Compound, Symmetry, System, Theory, Remark, Result
pristine Ru(0001) slab, -, "band of the antisymmetric N-C stretch of CH3 bonded to N (mixed with the rock of CH3 bonded to N; one mode per cell) at the reacting site before the step NMe2* → NMe* + CH3* (earlier: NMe2 is adsorbed alone), cell area 1.0 nm²", DFT (PBEsol), such values missed their lab check in r2SCAN+rVV10, harmonic wavenumber 1127 cm-1
LaCl3(10-10) facet, -, "reaction La* + 3 Cl* + H2O(g) → La vacancy + LaCl2(OH)(g) + HCl(g) at a top La atom (originally bonded to 8 Cl), 1.96 nm² surface cell", RPBE//r²SCAN+rVV10, r2SCAN+rVV10 missed its lab check on which materials etch, overall reaction energy per atom removed 2.71 eV
reaction Hf(N(CH3)2)3(Cp)* + H* → Hf(N(CH3)2)2(Cp)* + HN(CH3)2* on Hf/N-terminated HfN(100), -, -, optB88-vdW//rev-vdW-DF2, "the same calculation in rev-vdW-DF2 missed its lab check; a lower path, on which other bonds change too, may exist; only an estimate, as no saddle converged", activation barrier from the separately adsorbed reactants 2.92 eV
OH-terminated anatase TiO2(001) (4.7 terminal OH nm⁻²), -, "surface Ti atom (bonded to 5 O, and to I of the adsorbate; 1.6 Å below the adsorbate-free surface's top heavy atom; one of 3 alike) beside intact adsorbed HfI4, surface coverage 0.78 nm⁻²", PBEsol ΔSCF on r²SCAN+rVV10 geometries, "its lab check passed, but had no case like this; the real surface's full reconstruction is left out; less sure, as electrons probably drifted into a level that the hole pulls down; less sure for a transition metal in a compound", core-level Ti 2p3/2 binding-energy shift (relative to the substrate's own line) -0.38 eV
intermetallic Nb3Al, Pm-3n, "freestanding 1.01-nm-thick (110)-oriented thin film, slab of 11 atomic planes cleaved to leave Nb 0.92 Å above the underlying Al plane on each face, conduction along [1-10] at 300 K", RPBE on rescaled r²SCAN geometries, not checked against measurements; functionals differ widely on its moments, ballistic conductance per width 8.35 G₀/nm; ballistic conductance per cross-sectional area 0.635 ×10¹⁵ S/m²; ratio to the bulk's ballistic conductance per area 0.642; ratio to the bulk's conductivity (at the same constant relaxation time) 0.500
2×1-reconstructed Si(100) slab with both atoms of every dimer singly Cl-terminated, -, "C atom (in CH2O; bonded to 2 H and O, and to Si of the surface) of reacted HCHO (inserted into a surface Si-Si bond), surface coverage 0.85 nm⁻²", HSE06 ΔSCF on r²SCAN+rVV10 geometries, other products may be lower, "core-level C 1s binding energy (from the vacuum level of the adsorbate-free surface, calibrated to one measured line) 291.00 eV"
HfZrO4, Pc, "interstitial N, net spin 0 μB at charge +5 and 1 μB at charge +4, in a metastable form at charge +5", DFT (r2SCAN), one charge is never the lowest (negative U); an unsure charge correction; one charge would lose its carrier to a band; a lower structure may be missing; the host itself traps this carrier about as well; this method missed its lab check, transition level above valence band (+5/+4) -0.41 eV; transition level below conduction band (+5/+4) 4.88 eV
molybdenum phosphide (MoP), P-6m2, "Au diffusion via vacancies, substituting for Mo, as a complex with a vacant Mo site", RPBE on r²SCAN geometries, not checked against measurements; a structure wasn't relaxed in its final electronic state, solute-vacancy binding energy (positive if they attract) 0.35 eV
N2O adsorbed on Rh(111) with a precoverage of 3.0 PF3 nm⁻², -, surface cell area 1.01 nm², optB88-vdW//rev-vdW-DF2, the same calculation in rev-vdW-DF2 missed its lab check on clean surfaces, adsorption energy (negative if bound) -0.57 eV; change in adsorption energy from the clean surface (positive if weaker) 0.01 eV
bare α-Al2O3(1-102), -, "ordered monolayer of the phosphonic acid C10H6F17O3P (R-PO(OH)2 → RPO3H* + H*, R = 1H,1H,2H,2H-perfluorodecyl, H* on a surface anion), 3.08 molecules per nm², 3 per cell", rev-vdW-DF2, "not checked against measurements; protons moved, so the layer isn't quite the equation's product", "reaction energy per molecule (from the uncoated surface and the gas, negative if favourable) -4.62 eV; reaction energy per area (from the uncoated surface and the gas, negative if favourable) -14.2 eV/nm²"
BN, F-43m, "cleavage on the (111) plane, cut between atomic planes 1.56 Å apart, with B outermost on one side and N on the other", DFT (r2SCAN), on a k-mesh that may miss the band edges, theoretical band gap (at a rigid opening of 0.15 Å) 4.79 eV; theoretical band gap (at a rigid opening of 0.3 Å) 4.22 eV; theoretical band gap (at a rigid opening of 0.45 Å) 3.57 eV; theoretical band gap (at a rigid opening of 0.5 Å) 3.34 eV; theoretical band gap (at a rigid opening of 0.6 Å) 2.90 eV; theoretical band gap (at a rigid opening of 0.8 Å) 2.07 eV
"breaking of the Ge-O bond in a cluster model of GeO2, Ge(OH)3-OGe(OH)3, on reaction with HF2⁻ in the aqueous phase", -, "3 extra explicit H2O, [etchant] = 1 M, associative pathway", ωB97M-V/SMD//B3LYP-D4, this method missed its lab check, gas-phase electronic part of the Gibbs energy barrier at 25 °C 13.9 kJ/mol; continuum solvation part of the Gibbs energy barrier at 25 °C 3.1 kJ/mol; zero-point part of the Gibbs energy barrier at 25 °C 2.7 kJ/mol; thermal enthalpy part of the Gibbs energy barrier at 25 °C -2.7 kJ/mol; entropic (-TΔS) part of the Gibbs energy barrier at 25 °C 5.0 kJ/mol
surface reaction AlH(CH3)2(ad) → AlH(CH3)(ad) + CH3(ad) on Al-terminated Al3Ta(110) after deposition of 17.2 Al atoms/nm², -, surface cell area 1.4 nm², RPBE//rev-vdW-DF2, this method puts whole depositions too far uphill; the surface itself rearranges, reaction energy (each species adsorbed separately) 0.19 eV
3C-SiC, -, "vanadium at the Si position, lowest-energy structure taken separately for each charge", hybrid DFT (HSE06), not checked against measurements, "change in formation energy at a hydrostatic volume change of -1.5% (charge -1, Fermi level at the valence band top) 138 meV; change in formation energy at a hydrostatic volume change of +1.5% (charge -1, Fermi level at the valence band top) -136 meV; change in formation energy at +2% biaxial strain in the (001) plane in the most favourable orientation (charge -1, Fermi level at the valence band top) -411 meV; change in formation energy at -1% strain under uniaxial stress along [110] in the most favourable orientation (charge -1, Fermi level at the valence band top) -9 meV; change in formation energy at +1% strain under uniaxial stress along [110] in the most favourable orientation (charge -1, Fermi level at the valence band top) -108 meV"
TiN(111) with a complete NH monolayer at the would-be N positions, -, "surface N atom (bonded to 2 H and 3 Ti; donating an H bond to Cl, donating an H bond to N; 0.2 Å above the adsorbate-free surface's top heavy atom) beside intact adsorbed AlCl3, surface coverage 1.08 nm⁻²", r²SCAN+rVV10, an idealized termination; a bond of the surface opens, shortest bond length N-H 1.02 Å; longest bond length N-H 1.03 Å; shortest bond length N-Ti 2.12 Å; longest bond length N-Ti 2.26 Å; hydrogen-bond length from H to its acceptor (donated to N) 2.28 Å; hydrogen-bond length from H to its acceptor (donated to Cl) 2.30 Å
Mg at the coherent Ir(111)/Ru(0001) interface, -, "areal solute density 1/0.77 nm⁻², commensurate 1:1 surface cells, θ = 0°, ε(Ru) = 0.5%, 0.5%", DFT (r2SCAN), "not checked against measurements; an idealized interface, with no sites tried inside the Ru; the conductor would break within itself first", free-surface segregation energy from a substitutional site in bulk Ir (negative if bound) (solute on the Ru fracture surface) 0.08 eV